Calculated properties

gas-phase protolysis Ru(MeCp)2 + CH3OH → Ru(CH3O)(MeCp) + MeCpH, MeCpH: 1-methylcyclopentadiene by ωB97X-D3(BJ) → Ru-O distance (new bond in the first product) 1.86 Å, Ru-O Mayer bond order (new bond in the first product) 0.79, Hirshfeld charge on the Ru in the first product 0.34 e, H-C distance (new bond in the second product) 1.11 Å, H-C Mayer bond order (new bond in the second product) 0.92